DFT results

Crystal & Symmetry & Theory & Theoretical fundamental gap including spin–orbit effects [eV] \\
\hline
Au2 Pd1 Zr1 & Pmmn & r²SCAN & 0.00 \\
Pd1 Se1 Te1 & Pmn2_1 & HSE & 0.00 \\